Within r²SCAN, InN (P63mc) with Ge on 1.39% of the In sites (4.5×10²⁰ cm⁻³) (periodic array of neutral dopants, at the undoped r2SCAN lattice) (remark: the same calculation in HSE06 missed its lab check) is found to have a change from spin-orbit coupling in the optical effective mass (undoped host with as many electrons in rigid bands) of 0.0 %.

3C-SiC (F-43m) with Be on 1.56% of the Si sites (7.6×10²⁰ cm⁻³) (periodic array of neutral dopants, at the undoped r2SCAN lattice, site symmetry 3m) was studied in r²SCAN (remark: the same calculation in HSE06 missed its lab check; another form is close in energy, and other methods may prefer it), where its change from spin-orbit coupling in the optical effective mass (undoped host with as many holes in rigid bands) equals 1 %.

InSb:Be (F-43m, N_Be = 9.0×10²⁰ cm⁻³, 6.25% of In sites) (neutral dopants in a periodic supercell, undoped r2SCAN+rVV10 lattice parameters) was studied in r²SCAN (remark: the same calculation in HSE06 missed its lab check), where its change from spin-orbit coupling in the optical effective mass (undoped host with as many holes in rigid bands) equals 28 %.

Within r²SCAN, Zn2SnO4 (P4122) with Ga on 12.5% of the Zn sites (3.1×10²¹ cm⁻³) (periodic array of neutral dopants, site beside 6 O, at the undoped r2SCAN lattice, site symmetry 2) (remark: the same calculation in HSE06 missed its lab check; another form is close in energy, and other methods may prefer it) is found to have a change from spin-orbit coupling in the optical effective mass (undoped host with as many electrons in rigid bands) of 0.0 %.